First-principles data

formula, system, functional, remark, result
gaseous TeO2(OH)2, name: dihydroxodioxotellurium, binary-encounter-Bethe (BEB) theory on G0W0 levels//ωB97X-D3(BJ), not checked against measurements, electron-impact TICS at 12 eV 0.00410 Å²; electron-impact TICS at 15 eV 0.770 Å²; electron-impact TICS at 20 eV 2.79 Å²; electron-impact TICS at 30 eV 6.07 Å²; electron-impact TICS at 50 eV 9.32 Å²; electron-impact TICS at 70 eV 10.4 Å²
"bare Si0.5Ge0.5(100), with buckled dimers (p(2×2))", "one impact of a neutral 50 eV Ar atom, incident at 30° from the normal, on a line that passes 1.60 Å from Ge 1.5 Å below the top and 0.75 Å from Ge 2.9 Å below the top, slab at 0 K, depths below the host's highest atom, negative above it", r²SCAN molecular dynamics, "one trajectory, not a mean", kinetic energy (KE) of the substrate atoms at a simulation time of 166.2 fs 5.24 eV; kinetic energy (KE) of the substrate atoms at a simulation time of 502.2 fs 4.54 eV
antiparallel bilayer of boron phosphide in Ab Cb stacking, "sites labeled bottom to top, uppercase for anions and lowercase for cations", DFT-LDA, not checked against measurements, Ev vs. top-surface vacuum level -5.351 eV; E_CBM w.r.t. the vacuum above the top surface -5.086 eV
adlayer of HfCp on Si-terminated HfSi(210) (axes b < c < a), slab cell with a surface area of 2.14 nm², rev-vdW-DF2, -, surface work function at 0.5 adsorbates/nm² 4.03 eV; average Bader charge per adsorbate at a coverage of 0.5 nm⁻² 0.55 e; surface work function at 3.3 adsorbates/nm² 3.21 eV; average Bader charge per adsorbate at a coverage of 3.3 nm⁻² 0.29 e; surface work function at 3.7 adsorbates/nm² 3.42 eV; average Bader charge per adsorbate at a coverage of 3.7 nm⁻² 0.30 e
gaseous YEt2(OH), name: diethyl(hydroxo)yttrium, G0W0@ωB97X-D3(BJ)//ωB97X-D3(BJ), not checked against measurements, "negative of the energy of occupied level 13 relative to vacuum, counted from the highest, degenerate levels grouped 28.4 eV; negative of the energy of occupied level 14 relative to vacuum, counted from the highest, degenerate levels grouped 31.4 eV; negative of the energy of occupied level 15 relative to vacuum, counted from the highest, degenerate levels grouped 32.1 eV"
ferroelectric orthorhombic hafnium(IV) oxide, "In at the Hf position, spin magnetic moments of 2 and 1 μB in charge states +1 and 0, respectively", DD-r²SCAN, the same atoms are lower as another defect; such values missed their lab check, "vertical photoluminescence energy for electron capture at charge +1 4.57 eV; vertical valence-band-to-defect transition energy, initial charge +1 2.30 eV"
hydroxylated α-Al₂O₃(0001) with a bridging OH density of 15.3 nm⁻², "band of the Al-O stretch of OH bonded to two Al (mixed with the bend of OH bonded to two Al; one mode per cell) at the reacting site after the step O-H* + SiPh(OMe)3 → O-SiPh(OMe)2* + MeOH, 1.4 nm² per periodic cell", GGA-PBEsol, the product may have lower forms, average length of the stretching bonds 1.815 Å
aqueous [Ge(H2PO4)(OH)(H2O)], "trigonal pyramidal, singlet, ligand bound by 1 phosphoryl O, protonated at phosphoryl O ×2; ligand, in any protonation state: phosphate", ωB97M-V/SMD//B3LYP-D4 with no outer waters, -, Ge IAO atomic charge 0.94 e; partial charge of the coordinated H₂PO₄ group in the intrinsic atomic orbital basis -0.64 e; net charge of the coordinated OH group in the intrinsic atomic orbital basis -0.45 e; intrinsic atomic orbital (IAO) charge of the aqua ligand 0.14 e; IAO charge on the most positive H 0.444 e
bare TiN(100), "C atom (in C6H18N3Zr; bonded to 3 H and N; one of 6 alike) of the adsorbed product of the step Zr(NMe2)4 → Zr(NMe2)3* + NMe2*, coverage 0.86 per nm²", PBEsol ΔSCF on r²SCAN+rVV10 geometries, "its lab check passed, but had no case like this; the program warned about the relaxation's electronic state; the product may have lower forms; the hole is probably overscreened in this small cell", "EB(C 1s) (EF = 0, calibrated to one experimental line) 286.40 eV"
interfacial As dangling bond (two Ga and one As back-bond) in Al₂O₃ on As-terminated GaAs(001), "1.6 Å into the GaAs from interface 2, the lower As-terminated (001) face of GaAs against Al2O3, total charge 0, reaction: among the atoms of As-H + HF, a step that breaks As-H, As-H, Ga-As and Al-F and forms As-As, As-H, Ga-H, Al-F, O-Al and Al-F", HISS, one path at one site in one model; an end point may not be fully relaxed; not checked against measurements, E(initial) w.r.t. isolated passivated site (q = 0) + gas-phase HF -1.73 eV; final-state energy relative to the isolated neutral passivated site and gas-phase HF -1.16 eV
reaction Ir(EtCp)(cod)* → Ir(cod)* + (EtCp)* on Ir(211) precovered with 7.7 CO per nm², "1.82 nm² cell, cod: 1,5-cyclooctadiene", r²SCAN+rVV10//rev-vdW-DF2, the same calculation in rev-vdW-DF2 missed its lab check on clean surfaces' barriers; the clean surface was searched harder than the layer; DFT didn't follow the whole path; it binds differently on the clean surface, "TS energy shift, covered minus clean surface, gas-referenced 3.17 eV"
amorphous InGaZnO_x (In/Ga/Zn molar ratio 1/4/1), "O atom (bonded to 1 In, 2 Ga and 1 Zn at 1.92 to 2.44 Å), pristine structure from quench run 7", r²SCAN with semicore states, "such values missed their lab check; a learned potential made the glass; the sign means little, as η is near 1", ¹⁷O NMR quadrupolar coupling parameter C_Q -2.82 MHz